With PBE+D3(BJ), we obtain for a 2D slab of Se4 Ta1 W1 (Pmmn, #59) (thickness 1 layer) an avg. NN distance rNN of 2.557 Å, a separation of the outermost nuclei along the surface normal of 3.412 Å, an a of 3.367 Å and a unit-cell edge length b of 5.843 Å.
With PBE, we obtain for the (010) surface of Ga3Al3As3Bi2Sb (Cm) (12.8 Å film) an avg. NN distance rNN of 2.551 Å, a separation of the film's two opposite outermost atomic planes of 11.81 Å and a shortest interatomic distance of 2.481 Å.
Calculations on Ga6 Ta1 Y1(1 0 0) surface (I4mm, #107) (film thickness 10.0 Å) with PBE yield an avg. NN distance rNN of 2.786 Å, a separation of the film's two opposite outermost atomic planes of 8.837 Å and a shortest interatomic distance of 2.630 Å.
With PBEsol, we obtain for Ge1 O4 Ti1(0 1 0) surface (Cmmm, #65) (film thickness 12.9 Å) an avg. NN distance rNN of 1.864 Å, a separation of the film's two opposite outermost atomic planes of 12.36 Å and a shortest interatomic distance of 1.800 Å.
With PBE, we obtain for In1 Tl1(1 1 0) surface (Imma, #74) (film thickness 11.3 Å) an avg. NN distance rNN of 3.308 Å, a separation of the film's two opposite outermost atomic planes of 8.641 Å and a shortest interatomic distance of 3.232 Å.
With r2SCAN, we obtain for Au1 Pt1(11-20) surface (P-6m2, #187) (film thickness 5.6 Å) an avg. NN distance rNN of 2.615 Å, a separation of the film's two opposite outermost atomic planes of 4.142 Å and a shortest interatomic distance of 2.544 Å.
With r2SCAN+D3(BJ), we obtain for a sheet of In2GaSe3 (P1) (2 layers) an avg. NN distance rNN of 2.512 Å, a separation of the outermost nuclei along the surface normal of 13.47 Å and a mean interlayer d-spacing of 8.329 Å.
Calculations on alpha-PbF₂(0 0 1) surface (film thickness 15.7 Å) with PBE yield an avg. NN distance rNN of 2.408 Å, a separation of the film's two opposite outermost atomic planes of 13.83 Å and a shortest interatomic distance of 2.277 Å.
With PBE, we obtain for Al2 In1 N4 Sc1(11-20) surface (R-3m, #166) (film thickness 7.7 Å) an avg. NN distance rNN of 2.038 Å, a separation of the film's two opposite outermost atomic planes of 6.753 Å and a shortest interatomic distance of 1.913 Å.
Calculations on the (10-10) surface of CaMg2 (P63/mmc) (5.4 Å film) with PBEsol yield an avg. NN distance rNN of 3.171 Å, a separation of the film's two opposite outermost atomic planes of 3.781 Å and a shortest interatomic distance of 2.993 Å.
Calculations on Ce1 Cu2 Ge1 Si1(1 0 0) surface (I4mm, #107) (film thickness 4.1 Å) with PBE yield an avg. NN distance rNN of 2.504 Å and a shortest interatomic distance of 2.345 Å.
With PBE, we obtain for Pd1 Pt1(1 1 0) surface (I4₁/amd, #141) (film thickness 7.0 Å) an avg. NN distance rNN of 2.674 Å, a separation of the film's two opposite outermost atomic planes of 5.507 Å and a shortest interatomic distance of 2.635 Å.